polar Pca2₁ Hf₀.₅Zr₀.₅O₂ containing Mg on 3.12% of cation sites together with compensating O-site vacancies on 1.56% of O sites, Zr₁₆Hf₁₅MgO₆₃ SQS (one configuration), (001) film strained biaxially by -2%, collective polarization reversal, anions crossing the cation planes, Pbcm-mediated; GGA-PBEsol (remark: not checked against measurements); polarization switching barrier 127.7 meV per formula unit; ΔE between final and initial polarization states, E_final − E_initial, with dopants kept on their original sites 0.6 meV per formula unit; spontaneous polarization Ps (half the switched charge along c) 65.1 μC/cm2
polar orthorhombic HfO₂ whose cation sites are 3.12% Y and 3.12% Sc, with 1.56% of the O sites vacant to compensate, σ = 0, Hf₃₀YScO₆₃ SQS (one configuration), lowest path found for P reversal of 32 f.u., no constraint on the path; LDA (remark: not checked against measurements); polarization switching barrier 49.5 meV per formula unit
polar orthorhombic ZrO₂ whose cation sites are 6.25% Gd and 3.12% Ce, with 1.56% of the O sites vacant to compensate, stress-free, one SQS (Zr₂₉Gd₂CeO₆₃), homogeneous switching, polar layers become spacers and spacers become polar; r2SCAN+rVV10 (remark: not checked against measurements); polarization switching barrier 32.3 meV per formula unit; ΔE between final and initial polarization states, E_final − E_initial, with dopants kept on their original sites 21.6 meV per formula unit; spontaneous polarization Ps (half the switched charge along c) 44.5 μC/cm2
Ge-doped wurtzite Zn₀.₆₇Mg₀.₃₃O with Ge on 2.08% of cation sites and charge-compensating vacancies on 2.08% of cation sites, σ = 0, Zn₃₀Mg₁₆GeO₄₈ SQS (one configuration), lowest path found for P reversal of 48 f.u., no constraint on the path; HSE06 on r2SCAN+rVV10 geometries (remark: not checked against measurements); polarization switching barrier 49.9 meV per formula unit
cation–anion codoped Pca2₁ ZrO₂ (Y on 6.25% of cation sites, F on 3.12% of anion sites), stress-free, single Zr₃₀Y₂O₆₂F₂ special quasirandom structure, collective polarization reversal through the nonpolar tetragonal intermediate; r²SCAN (remark: not checked against measurements); polarization switching barrier 42.1 meV per formula unit; ΔE between final and initial polarization states, E_final − E_initial, with dopants kept on their original sites 10.6 meV per formula unit; spontaneous polarization Ps (half the switched charge along c) 47.8 μC/cm2
wz-Ga₀.₇₅Sc₀.₂₅N with a cation-site Y concentration of 4.17%, σ = 0, Ga₃₄Sc₁₂Y₂N₄₈ SQS (one configuration), lowest path found for P reversal of 48 f.u., no constraint on the path; LDA (remark: not checked against measurements); polarization switching barrier 85.0 meV per formula unit
Zr-doped wurtzite GaN with Zr on 18.8% of cation sites and charge-compensating vacancies on 6.25% of cation sites, σ = 0, Ga₃₆Zr₉N₄₈ SQS (one configuration), lowest path found for P reversal of 48 f.u., no constraint on the path; r2SCAN+rVV10 (remark: not checked against measurements); polarization switching barrier 78.9 meV per formula unit
wz-GaN with a cation-site B concentration of 6.25%, zero stress, single Ga₄₅B₃N₄₈ SQS, homogeneous polarization switching via the nonpolar h-BN-like phase; HSE06 on r2SCAN+rVV10 geometries (remark: not checked against measurements); polarization switching barrier 449.5 meV per formula unit
polar o-phase of HfO₂ (Pca2₁), (101) film, -3% biaxial strain, homogeneous switching with exchange of the polar and spacer layers; r²SCAN (remark: not checked against measurements); polarization switching barrier 22.2 meV per formula unit; spontaneous polarization Ps (half the switched charge along c) 57.5 μC/cm2
wz-Al₀.₆₇Sc₀.₃₃N with a cation-site B concentration of 8.33%, (0001) thin film, -1% epitaxial strain, one Al₂₈Sc₁₆B₄N₄₈ SQS supercell, lowest unconstrained path found for ferroelectric switching of 48 f.u.; HSE06 on r2SCAN+rVV10 geometries (remark: not checked against measurements); polarization switching barrier 47.5 meV per formula unit
polar Pca2₁ HfO₂ containing Dy on 12.5% of cation sites together with compensating O-site vacancies on 3.12% of O sites, stress-free, one SQS (Hf₂₈Dy₄O₆₂), homogeneous switching, polar layers become spacers and spacers become polar; LDA (remark: not checked against measurements); polarization switching barrier 47.4 meV per formula unit; ΔE between final and initial polarization states, E_final − E_initial, with dopants kept on their original sites 44.8 meV per formula unit; spontaneous polarization Ps (half the switched charge along c) 43.5 μC/cm2
(Mg, Ti)-codoped w-AlN with Mg on 8.33% and Ti on 8.33% of cation sites, (0001) thin film, 0% epitaxial strain, one Al₄₀Mg₄Ti₄N₄₈ SQS supercell, lowest unconstrained path found for ferroelectric switching of 48 f.u.; LDA (remark: not checked against measurements); polarization switching barrier 80.4 meV per formula unit
wurtzite AlN with Sc on 16.7% of the cation sites, stress-free, one quasi-random Al40Sc8N48 cell, lowest unconstrained path found for polarization reversal in 48 formula units; HSE06 on r2SCAN+rVV10 geometries (remark: not checked against measurements); polarization switching barrier 73.7 meV per formula unit
(Ca, Si)-codoped w-GaN with Ca on 16.7% and Si on 16.7% of cation sites, zero stress, single Ga₃₂Ca₈Si₈N₄₈ SQS, homogeneous polarization switching via the nonpolar h-BN-like phase; r2SCAN+rVV10 (remark: not checked against measurements); polarization switching barrier 415.7 meV per formula unit; ΔE between final and initial polarization states, E_final − E_initial, with dopants kept on their original sites -2.2 meV per formula unit; spontaneous polarization Ps (half the switched charge along c) 127.5 μC/cm2
wurtzite GaN with Sc on 25% of the cation sites, with the dopants filling whole columns along c, stress-free, Ga36Sc12N48 cell, uniform polarization reversal through the layered hexagonal structure; r2SCAN+rVV10 (remark: not checked against measurements); polarization switching barrier 278.2 meV per formula unit; ΔE between final and initial polarization states, E_final − E_initial, with dopants kept on their original sites -0.1 meV per formula unit
polar Pca2₁ ZrO₂ containing Sr on 3.12% of cation sites together with compensating O-site vacancies on 1.56% of O sites, (111) thin film, -3% epitaxial strain, one Zr₃₁SrO₆₃ SQS supercell, lowest unconstrained path found for ferroelectric switching of 32 f.u.; LDA (remark: not checked against measurements; the path passes a structure below both polar states); polarization switching barrier 19.1 meV per formula unit